Calculated properties

optB88-vdW//rev-vdW-DF2 gives the reaction Ir(C2H4)2(Cp)* → Ir(cyclo[CCHCHCHCH])(C2H4)2* + H* on Ir(211) precovered with 7.7 CO per nm² (1.82 nm² cell) (remark: the same calculation in rev-vdW-DF2 missed its lab check on clean surfaces' barriers; the barrier may be far too high, as the top wasn't joined to the reactant; no saddle, as the path falls straight to the products) a proposed-path barrier height above the adsorbed initial state of 1.28 eV.
PBEsol on HSE06 geometries predicts that Ga on As's site next to Ga on As's site in zinc-blende GaAs in F-43m (charge +1, spin 1/2, about Cs symmetry, nucleus: Ga with 4 Ga at 2.56 to 2.91 Å, part of the defect and with the most spin) (remark: the ground state is unsure; the isotropic part lacks core polarization) has an A_iso(⁶⁹Ga) of -53.0 MHz and a dipolar hyperfine coupling T(⁶⁹Ga) (A∥ = A_iso + 2T) of 60.4 MHz.
PBEsol predicts that the band of the O-H stretch of weakly hydrogen-bonded OH bonded to Si (one mode per cell) at the reacting site before the step O-SiH3* + H2O → O-SiH2(OH)* + H2 (earlier: SiH3(NiPr2) binds at O-H and loses NiPr2 as HNiPr2) on low-cristobalite SiO2(101) (single-silanol coverage: 4.9 nm⁻²) (1.6 nm² surface cell) (remark: such values missed their lab check in r2SCAN+rVV10) has a harmonic normal-mode frequency of 3564 cm^-1.
r2SCAN molecular dynamics predicts that a struck B lattice atom in cubic BN in No. 216 (T = 0 K, 184 atoms, CN = 4 (N), initial velocity along [-1 0.15 0.55], 46° off the PKA→bonded neighbor vector, impact parameter b = 0.7 Å to N 2.9 Å ahead) has a peak displacement of the struck atom (11.9 eV recoil) of 1.29 Å, a peak displacement of the struck atom (14.3 eV recoil) of 1.50 Å, a peak displacement of the struck atom (17.2 eV recoil) of 1.69 Å, a peak displacement of the struck atom (20.6 eV recoil) of 1.83 Å, a peak displacement of the struck atom (24.8 eV recoil) of 1.94 Å and a peak displacement of the struck atom (29.7 eV recoil) of 2.03 Å.
PBE0-D3(BJ)/SMD//B3LYP-D4 gives H2F3⁻-induced Si–N scission of Si(OSiH3)2(NH2)-NHSiH3 (SiON cluster model) in water (with 3 extra explicit water molecules and 1 M etchant, via an associative route) (remark: this method missed its lab check; in ωB97M-V/SMD it lies below a neighboring minimum, so is no barrier from that side) a Gibbs free energy of the second transition state (H transfer) relative to the separated reactants at 25 °C of -12.9 kJ/mol.
DD-PBE0 on HSE06 geometries gives S on O's site in monoclinic ZrO2 in P21/c (charge -1, spin 1/2, on the O site with 3 Zr at a mean 2.09 Å, about C1 symmetry) a sum of O atomic spin populations of 0.28 electrons, a sum of S atomic spin populations of 0.01 electrons and a sum of Zr atomic spin populations of 0.71 electrons.
LDA on r2SCAN+rVV10 geometries gives a shorted capacitor of wurtzite AlN (0001) between IrAl(110) electrodes (8 cation planes thick, CsCl-type IrAl strained to fit the film, abrupt single-domain model, polarized from bottom to top, with one N vacancy in the outermost layer at the top interface, one per 83 Å², neutral cell) (remark: not checked against measurements; the electrode is strained by up to 5.8%) a vacancy creation energy referred to N2 at 0 K, with no correction of 3.36 eV.
B3LYP-D4/C-PCM gives the intermediate in the aqueous cleavage of the Si-Si bond of SiF3-SiH2CH3 (a cluster model of carbon-doped silicon) by HF (3 further explicit waters, etchant at 1 mol/L, associative path; at this point: adduct) a Si–Si distance to the leaving group of 2.343 Å.
PBEsol + Kubo-Greenwood gives randomly distributed substitutional Mg on Al sites in cubic Al in No. 225 (c = 5.8/100 per lattice site, no phonons, direction-averaged) a residual electrical resistivity of 2.4 micro-ohm cm and a residual electrical resistivity normalized by defect concentration of 0.42 μΩ cm per % of sites.
r2SCAN+rVV10 predicts that lanthanum-doped Hf0.25Zr0.75O2, antipolar orthorhombic phase (Pbca), 12.5% of cation sites doped, 3.12% of oxygen sites vacant as compensation (no applied stress, one SQS realization with cell contents Zr21Hf7La4O62) has a volume per cation of 34.84 Å3.
DD-PBE0 on HSE06 geometries gives the Pt_{Si}-Sn_{Si} complex in diamond cubic Si in No. 227 (charge +1, spin 1/2, about Cs symmetry, nucleus: Si with 3 Si at 2.33 to 2.36 Å and 1 Sn at 2.55 Å, 6.22 Å from the atom with the most spin) a Voronoi atomic spin population ρ of 0.032 electrons.
transition-state theory on RPBE with PBEsol's prefactor gives a Ti monomer on Zr(0001) (remark: the same calculation in r2SCAN+rVV10 missed its lab check on barriers; the slab's magnetism may be an artefact; only a scale, as the barrier is under 3 kT) an adatom hop rate per path along the easy diffusion direction at 25 °C of 1.3e+12 s⁻¹, an adatom hop rate per path along the easy diffusion direction at 100 °C of 1.4e+12 s⁻¹, an adatom hop rate per path along the easy diffusion direction at 250 °C of 1.4e+12 s⁻¹ and an adatom hop rate per path along the easy diffusion direction at 400 °C of 1.4e+12 s⁻¹.
LAK on r2SCAN geometries gives P-doped GaN (P63mc, 1.39% of N sites substituted, 6.1×10²⁰ cm⁻³) (periodic dopants in charge state q = 0, undoped lattice parameters from r2SCAN, w/o SOC) (remark: not checked against measurements) a conduction band velocity renormalization v/v_undoped at the nominal Fermi level for one electron per dopant (corrected for Brillouin-zone folding) of 0.99, a conduction-band spectral weight after unfolding, at the energy one electron per impurity atom would reach of 98 %, a P-derived fraction of the conduction band (CB) at the nominal Fermi level for one electron per impurity of 0.5 % and a host CB weight on the substitution site before doping (at E_F for one electron per dopant) of 0.9 %.
r2SCAN ΔSCF gives an O atom (neighbours In at 2.06 Å (which has 6 O), In at 2.06 Å (7 O), In at 2.08 Å (6 O)) in indium gallium oxide (amorphous, 2 In per 1 Ga) (pristine structure from quench run 7) (remark: not checked against measurements; a learned potential made the glass) an O 1s core-level binding energy shift relative to the O average in the defect-free film of -0.55 eV.
r²SCAN predicts that cation-codoped polar orthorhombic HfO2 containing La (3.12% of cation sites) and V (3.12% of cation sites) (zero external stress, one Hf30LaVO64 SQS supercell, one domain, index 1 for the long axis and 3 for the polar axis, pointing along P relative to fluorite) (remark: not checked against measurements) has a piezoelectric charge coefficient (d33) of -2.1 pm/V, a piezoelectric charge coefficient (d31) of -8.6 pm/V, a piezoelectric charge coefficient (d32) of -1.3 pm/V, a piezoelectric charge coefficient (d15) of -8.2 pm/V, a piezoelectric charge coefficient (d24) of 7.0 pm/V and a film piezoelectric modulus d33,f under substrate clamping, along c of -4.34 pm/V.
r2SCAN on r2SCAN+rVV10 geometries predicts that a surface Ge atom (bonded to 2 Si and Ge, and to Si of the adsorbate; 0.5 Å below the adsorbate-free surface's top heavy atom) beside reacted Si2Cl6 (split into Cl5Si2 (on Ge) and Cl (on Si)) on uncovered (100) face of Si0.5Ge0.5, reconstructed into asymmetric dimers with primitive (2×2) periodicity (areal coverage of 0.82 per square nanometer) (remark: one random arrangement of the alloy; other products may be lower) has a Bader charge on Ge in the ground state of -0.25 e and a q_Bader(Ge) with the core hole (hole charge included) of -0.90 e.
r2SCAN+rVV10 with PBEsol's Born charges and ε∞ predicts that rutile TiO2 with 1 Pb for Ti and 2 Ta for Ti in 16 formula units (lowest arrangement found, stress-free, space group P1, the ideal rutile cell's axes a ≤ b, single domain at 0 K and fixed strain) (remark: this method missed its lab check; the rutile cell can't hold a distortion that may lower it; the cell is polar, so this may be a frozen ferroelectric's response; the gap is narrow, which makes responses unsure; undoped rutile TiO2 comes out much too soft) has an avg. static dielectric constant κ of 203, a static κ along the a axis of 146, a static dielectric tensor component ε_bb of 147 and a c-axis static κ of 314.
rev-vdW-DF2 with HSE06 band edges predicts that Pb_{Al} in rhombohedral LaAlO3 (chemical potentials referenced to the elemental phases) (remark: not checked against measurements) has a formation energy (E_F = E_g/2) of 8.96 eV and a favored charge state for the Fermi level at the gap center of 1 e.
r²SCAN predicts that an O atom (bonded to 3 In; 3.71 Å from the defect) at an O vacancy holding one H (charge +1; as H on metal; the missing O was bonded to 2 In and 1 Ga; nearest metals Ga at 1.9 Å, In at 1.9 Å, In at 2.5 Å, Ga at 2.9 Å and Zn at 3.0 Å) in amorphous indium gallium zinc oxide with an atomic ratio of In:Ga:Zn = 2:3:1 (remark: not checked against measurements; a learned potential made the glass; without the cell's charged background, about 0.2 eV higher per unit of positive charge; with the core hole its sign may differ) has an O 1s binding energy shift in the initial-state approximation, relative to the O mean in the pristine film of -0.32 eV and an O 1s binding energy shift without final-state effects, relative to the same atom in the absence of the defect of 0.08 eV.
LAK ΔSCF on r2SCAN geometries predicts that an O atom (neighbours Ga at 1.85 Å (which has 4 O), Zn at 1.92 Å (4 O), In at 2.06 Å (4 O); 3.04 Å from the defect) at an O vacancy holding one H (charge +1; as H on metal; the missing O was bonded to 1 In, 1 Ga and 1 Zn; nearest metals Zn at 2.0 Å, Ga at 2.0 Å, In at 2.9 Å, Ga at 3.1 Å and Ga at 3.2 Å) in amorphous indium gallium zinc oxide with an atomic ratio of In:Ga:Zn = 1:2:1 (remark: not checked against measurements; a learned potential made the glass; without the cell's charged background, about 0.2 eV higher per unit of positive charge) has an O 1s core-level binding energy shift relative to the O average in the defect-free film of 0.62 eV.
r2SCAN with HSE06 band edges predicts that Ca on Ba's site in tetragonal BaTiO3 in P4mm (remark: the perfect host is probably unstable at 0 K) has a minimum stable charge q_min of 0.00 e.
DD-PBE0 on HSE06 geometries predicts that the Si_{Hf}-V_{Hf} complex in zircon-type HfSiO4 (charge -1, spin 1/2, about C1 symmetry, nucleus: Hf with 8 O at 2.08 to 2.30 Å, 4.24 Å from the atom with the most spin) (remark: the isotropic part lacks core polarization) has an isotropic component of the ¹⁷⁷Hf hyperfine tensor of -1.31 MHz and a ¹⁷⁷Hf anisotropic hyperfine parameter b (A∥ = a + 2b) of 0.13 MHz.
r2SCAN with semicore states predicts that a Ga atom (bonded to 4 O at 1.84 to 1.93 Å) in amorphous In-Ga-Zn oxide (In:Ga:Zn = 3:2:1) (defect-free, quenched sample 8) (remark: such values missed their lab check; a learned potential made the glass) has a gallium-71 quadrupolar coupling C_Q of 9.3 MHz.
LDA gives (Zn, Sn)-codoped w-GaN with Zn on 16.7% and Sn on 16.7% of cation sites (zero stress, single Ga32Zn8Sn8N48 SQS, lowest-energy unconstrained switching path found, 48 f.u. reversed) (remark: not checked against measurements) a polarization switching barrier of 100.9 meV per formula unit.
r²SCAN gives an O atom (bonded to 1 Ga and 2 Zn; 3.15 Å from the defect) at an O vacancy holding one H (charge +1; as H on metal; the missing O was bonded to 1 Ga and 2 Zn; nearest metals Ga at 1.8 Å, Zn at 1.9 Å, Zn at 2.4 Å, Zn at 3.3 Å and Zn at 3.4 Å) in gallium zinc oxide (amorphous, 1 Ga per 2 Zn) (remark: such values missed their lab check; a learned potential made the glass) a nuclear quadrupole coupling constant C_Q of ¹⁷O of 5.20 MHz and an electric-field-gradient (EFG) asymmetry η of 0.58.
BEEF-vdW on rev-vdW-DF2 geometries gives an ordered monolayer of the silanetriol C11H24O3Si (O-H* + R-Si(OH)3 → O-Si(OH)2R* + H2O, R = undec-10-enyl) on 4H-polytype SiC(0001) with every topmost Si atom bearing one OH (remark: not checked against measurements; on the hexagonally stacked one of this polytype's two terraces; the silanes aren't cross-linked; a small difference, which magnifies errors) a ΔE_rxn per additional molecule for a coverage change from 3.49 to 4.07 nm⁻² (exothermic if negative) of 0.1 eV and a ΔE_rxn per additional molecule for a coverage change from 4.07 to 4.88 nm⁻² (exothermic if negative) of 3.5 eV.
r²SCAN predicts that (Zn, Hf)-codoped w-AlN with Zn on 16.7% and Hf on 16.7% of cation sites (-1% biaxially strained (0001) film, disorder represented by a single Al32Zn8Hf8N48 SQS, concerted polarization flip through the flat-layered hexagonal structure) (remark: the same calculation in r2SCAN+rVV10 missed its lab check; real films switch at far lower fields) has an intrinsic switching field from the maximum slope of the energy path, forward of 32.2 MV/cm and an intrinsic E_c from the steepest slope of the path (backward) of 32.3 MV/cm.
PW6B95-D3(BJ)//ωB97X-D3(BJ) predicts that the initial complex formed between Ti(CH3O)3Br and CH3OH in the gas phase before protolytic cleavage to Ti(CH3O)4 and HBr (spin-zero state) (remark: not checked against measurements) has a H_rel (298 K, separated reactants as zero) of -41.8 kJ/mol.
RPBE//rev-vdW-DF2 gives H2O adsorbed on the Mo(110) surface precovered with 8.9 × 10^14 Cl atoms/cm² (supercell area of 1.12 nm²) (remark: the same calculation in rev-vdW-DF2 missed its lab check on clean surfaces; it binds differently on the clean surface) an adsorption energy penalty vs. the clean surface (positive = weaker binding) of 0.37 eV.
CCSD(T)//ωB97X-D3(BJ) gives the gas-phase dissociative ionization e⁻ + SnMe3(O2CH) → SnMe2(O2CH) + CH3⁺ + 2 e⁻ (remark: not checked against measurements) a thermochemical reaction threshold ΔE(0 K) of 12.83 eV.
RPBE on r2SCAN geometries predicts that Bi replacing Al in CuAl2 in I4/mcm, tetragonal (rich limits set by the pure elements or spontaneous vacancies, ignoring other compounds) (remark: not checked against measurements) has a Bi impurity formation energy in the Cu-rich limit, referenced to bulk Bi of 1.09 eV and a Bi impurity formation energy in the Al-rich limit, referenced to bulk Bi of 1.32 eV.
DD-RSH-CAM gives Re_{Al} in cubic ordered In0.25Al0.75P in No. 215 (atomically ordered alloy) a ZPL of the conduction-band-to-defect transition (initial charge state +1) of 1.54 eV, a reorganization energy for electron capture by the q = +1 defect of 0.11 eV, an emission peak energy for radiative electron capture in charge state +1 of 1.43 eV and an emission FWHM at 300 K for electron capture in charge state +1 of 0.18 eV.